r2SCAN-D4/SMD//B3LYP-D4 gives silicon oxidation by aqueous Cl2 in the cluster approximation (Si-Si bond of Si(SiH3)(OH)2-SiH3) (3 further explicit waters, etchant at 1 mol/L, one-step oxidation) (remark: this method missed its lab check; the change with temperature is unreliable) a log10 of the pseudo-first-order Eyring rate constant per bond in s⁻¹ at 80 °C and 1 mol/L etchant of 5.9.

r²SCAN gives cobalt disilicide (CoSi2) (Fm-3m) (fluorite-type structure, in shear on (110) along [1-10], other stresses relaxed) (remark: past the first instability in r2SCAN) a minimum Si–Si distance at maximum stress among atoms that are neighbors in the unstrained crystal of 2.3 Å, a maximum Si-Si distance at maximum stress among pairs that are neighbors at zero strain of 3.57 Å, a shortest interatomic distance d(Co–Si) at the highest stress for pairs that were neighbours before straining of 2.34 Å and a maximum Co–Si bond length at peak stress (bonds as defined in the unstrained crystal) of 2.57 Å.

HSE06 ΔSCF on r2SCAN geometries predicts that the Se–Te complex (Se(Si)–Te(Si)) in silicon-I (charge +2, atom: Si with 3 Si at 2.34 to 2.35 Å and 1 Se at 2.40 Å, 2.4 Å from the defect) (remark: such values missed their lab check; one k-point can split like atoms by about 0.3 eV; the frozen core may make Si's shifts 10 to 20% too large) has a ΔEB(Si 2p) relative to the perfect crystal of 1.30 eV.

HSE06-D3(BJ)//r2SCAN+rVV10 with a CCSD(T) cluster correction gives the etch step (*O)3SiF + HF(g) + HF(g) → (*O)2SiF2 + *OH + HF(g) (HF breaking the Si-O back bond, with a second HF as the proton's relay; once the site has reacted with 1 HF) on bare siloxane-reconstructed α-quartz SiO2(0001) (1.44 nm² cell) (remark: not checked against measurements; a better way to the gas may need less) a desorption energy E_des of the volatile product of 0.28 eV.

DD-PBE0 on HSE06 geometries predicts that the O–Si complex (O(As)–Si(Ga)) in zinc blende gallium arsenide (charge -1, spin 1/2, about Cs symmetry, nucleus: As with 4 Ga at 2.43 to 2.53 Å, 2.53 Å from the atom with the most spin, mean of 2 alike) (remark: this charge is never the stable one) has an eQV_zz/h at the ⁷⁵As nucleus of -37.8 MHz and a ∫(ρ↑ − ρ↓) dV over the atom's Voronoi cell of 0.040 electrons.

RPBE//rev-vdW-DF2 predicts that atomic H adsorbed on Ir(211) precovered with 1.6 (MeCp) per nm² (1.82 nm² cell) (remark: the same calculation in rev-vdW-DF2 missed its lab check on clean surfaces) has a formation energy referenced to gas-phase H2 of -0.63 eV.

r²SCAN predicts that the Si–vacancy complex (Si(Y)–V(O)) in cubic yttrium oxide (charge +1, on the Y site with 6 O at 2.25 to 2.33 Å) (remark: such values missed their lab check) has an O 1s EB(defective) − EB(pristine) in the initial-state picture for an atom 2.3 Å from the defect centre of 0.89 eV, an O 1s EB(defective) − EB(pristine) in the initial-state picture for an atom 2.5 Å from the defect centre of 0.88 eV, an O 1s EB(defective) − EB(pristine) in the initial-state picture for an atom 2.6 Å from the defect centre of 0.78 eV, a ΔEB(O 1s) relative to the perfect crystal (initial state, mean of 2 atoms 2.8 Å from the defect centre) of -0.24 eV, an initial-state O 1s ΔBE referenced to the defect-free host (1 atom, distance to defect center 3.4 Å, algebraic minimum over 2 nonequivalent sites at that distance) of 0.34 eV and an O 1s BE(defective) − BE(pristine), initial state only, single atom, higher-valued of 2 kinds of site at 3.4 Å from the defect centre of 0.44 eV.

HSE gives the Ba–Ti complex (Ba(Hf)–Ti(Hf)) in monoclinic hafnium oxide (charge -3, spin 1/2, about C1 symmetry, nucleus: O with 3 Hf at 2.00 to 2.18 Å, 2.96 Å from the atom with the most spin) a smallest-magnitude principal value of the ¹⁷O hyperfine tensor of -3.58 MHz, a principal component of A(¹⁷O) with the second-largest magnitude of -3.79 MHz, a ¹⁷O principal hyperfine coupling constant (largest in magnitude) of -7.30 MHz and a core-polarisation term of the isotropic ¹⁷O HFCC of 0.58 MHz.

rev-vdW-DF2 predicts that Zn in place of one N atom 2.4 Å below the N-terminated ε-TaN(10-11) surface (remark: this method missed its lab check on pure metals) has a replacement energy of N by Zn, with solid Zn as the Zn source and gaseous NH3 minus 3/2 H2 as the N reservoir of 6.46 eV and a segregation energy E_seg with respect to the same type of site at a depth of 4.8 Å (negative if this site is favoured) of -0.98 eV.

r²SCAN gives a single interstitial V atom in a-Ti47N33O20 (relaxed from the largest voids, mean over sites) (remark: a learned potential made the glass) a q_Bader(V) at the lowest-barrier saddle point of 1.30 e, a Bader volume of V at the saddle point of the lowest-barrier hop of 10.9 Å3, an on-site magnetic moment of vanadium at the saddle point of the lowest-activation-energy hop of 1.70 μB and a distance between V and the closest neighboring atom at the saddle point of the lowest-barrier jump of 1.96 Å.

RPBE on rescaled r2SCAN geometries predicts that a free-standing 0.8 nm thick (10-10) film of Pt2Al3 (P-3m1) (7 atomic layers, both faces Al-terminated) has an electronic density of states at the Fermi energy, N(EF) of 0.155 states/(eV atom).

PBEsol ΔSCF on r2SCAN geometries gives the H–H complex (H(i)–H(i)) in zinc blende gallium phosphide (F-43m) (charge 0, atom: P with 4 Ga at 2.35 to 2.39 Å, 2.8 Å from the defect) (remark: such values missed their lab check, which had only other elements; one k-point can split like atoms by about 0.3 eV) a ΔEB(P 2p) relative to the perfect crystal of -0.04 eV.

HSE06 ΔSCF on r2SCAN geometries predicts that F on O's site next to a vacancy of O in ZrSiO4 (I41/amd) (charge +1, atom: O with 1 Si at 1.65 Å and 2 Zr at 2.14 to 2.25 Å, 2.4 Å from the defect) (remark: such values missed their lab check) has a ΔEB(O 1s) relative to the perfect crystal of 0.43 eV.

LAK on r2SCAN geometries gives an In atom (bonded to 6 O at 2.18 to 2.39 Å) in amorphous indium gallium oxide with an atomic In:Ga ratio of 3:1 (defect-free, quenched sample 5) (remark: such values missed their lab check, which had only other elements; a learned potential made the glass) a ¹¹⁵In NQCC (C_Q) of 176 MHz.

r²SCAN predicts that a freestanding [010]-oriented nanowire, 1.36 nm in diameter, of titanium monosilicide (TiSi) (Pnma) (36 atoms per repeat, as Ti18Si18, 300 K, current along the wire, by projection on atomic spheres) (remark: magnetic here, unlike the bulk, perhaps spuriously; functionals differ widely on its moments; another spin state competes) has a proportion of the total ballistic conductance G_bal on atoms with reduced coordination of 66.0 %.

one-shot HSE06 on r2SCAN+rVV10 orbitals and geometries gives a free-standing (-111) film of 6 cation layers cut from monoclinic (P21/c) Hf0.5Zr0.5O2 (Hf and Zr in alternate planes, 2×1 cell, bare, doped with 2 Y for Hf and 1 O vacancy per 88 Å² cell, dopants in the second cation layer) (remark: not checked against measurements; includes a move of the O vacancy to the surface; the k-mesh can miss a band edge) an ionisation energy I for the face near the dopant sites of 7.25 eV, an ionization energy at the surface far from the dopants of 7.58 eV, an electron affinity of the surface near the dopants of 2.08 eV, an electron affinity of the far surface of 2.41 eV and a calculated energy gap (counting any surface states) of 5.17 eV.

LAK on r2SCAN geometries predicts that an O atom (bonded to 3 In and 1 Zn at 2.07 to 2.22 Å) in amorphous In-Ga-Zn oxide (In:Ga:Zn = 2:1:2) (defect-free, quenched sample 7) (remark: such values missed their lab check; a learned potential made the glass) has a C_Q (e²qQ/h) of ¹⁷O of -1.70 MHz.

r2SCAN-D4//ωB97X-D3(BJ) gives the gas-phase dissociation MnCp(CO)(PF3) → MnCp(CO) + PF3 (remark: not checked against measurements; a ground state's spin is unsure) a 0 K bond dissociation energy of 1.38 eV.

spin-polarized r2SCAN+rVV10 on geometries relaxed without spin gives the short-circuited Mo(110)/Pca2_1-Hf0.5Zr0.5O2(001)/Mo(110) heterostructure (8 cation planes thick, ordered alloy, bcc Mo strained to fit the film, abrupt single-domain model, polarization counted from cubic fluorite, with W in place of all the outermost cations and 1 O added for each outermost cation at its top interface, polarized toward the top interface) (remark: the same calculation in HSE06 missed its lab check) an electron barrier height for polarization directed toward the interface of 1.57 eV.

PBE0-D3(BJ)/SMD//B3LYP-D4 gives aqueous Hf-O scission with HF2⁻ as the etching species (HfF3-OHf(OH)3 cluster for HfO2) (3 further explicit waters, etchant at 1 mol/L, a path on which the metal first binds the new group) (remark: this method missed its lab check; includes the metal's uptake of water; the metal may hold too few waters; forms with a further bridge, which can be much lower, were left out) a Gibbs free energy change from the separated reactants to the product complex at 25 °C of -158.1 kJ/mol.

PBEsol ΔSCF on HSE06 geometries predicts that a Si atom (bonded to 4 Si at 2.39 to 2.56 Å; 1.9 Å from the defect's centre; 3.5 Å into the Si from the interface) at a Si vacancy with added H (charge +1; 3.1 Å into the Si from the interface) in a stack of SiO2 on (001) silicon (model 3) (remark: atoms' shifts narrowly missed their lab check; one small model of the interface; atoms move off their sites; the frozen core made Si's shifts 12% too large in test molecules) has a binding-energy shift of the Si 2p photoemission line from its mean position in the defect-free Si interior of 0.30 eV, a Si 2p initial-state shift with respect to the average binding energy in the interior of the silicon without the defect of 0.59 eV and a final-state component of the Si 2p CLS (vs. defect-free Si interior average) of -0.29 eV.

HSE gives the Ge–vacancy complex (Ge(C)–V(C)) in carbon (C) (Fd-3m) (charge 0, spin 1, about D3d symmetry, nucleus: C with 4 C at 1.51 to 1.56 Å, 1.51 Å from the atom with the most spin, mean of 12 alike) a ¹³C hyperfine tensor eigenvalue with the smallest absolute value of -2.11 MHz, a principal ¹³C hyperfine coupling constant of intermediate magnitude of -4.13 MHz, a largest-magnitude principal value of the ¹³C hyperfine tensor of -4.94 MHz and a core-polarization correction to the ¹³C Fermi-contact hyperfine coupling of -0.42 MHz.

RPBE//r2SCAN+rVV10 gives the reaction HCl(g) → HCl(surface, split or whole) on GaN(10-10), with one OH on each top Ga and one H on each top N, after adsorbing 2.0 HCl per nm² (0.99 nm² cell) (remark: not checked against measurements) a mean reaction energy between zero coverage and this coverage of -0.59 eV and a ΔEr averaged over the coverage interval starting at 1.0 nm⁻² and ending at this coverage of -0.02 eV.

r²SCAN gives C on O's site with added H near the interface of amorphous Al2O3 on amorphous InGaZn4O7 (0.3 Å into the amorphous Al2O3 from interface 1) (remark: one site in one model; includes a wider rearrangement of the stack; its depth differs with its charge; the passivant doesn't stay bonded at the defect; a nearby site is lower; a lower state of another sort isn't counted; an unsure charge correction; not checked against measurements) a reaction energy of passivation with H2 as the atomic reservoir, EF at midgap of amorphous InGaZn4O7 (negative if exothermic) of -1.13 eV.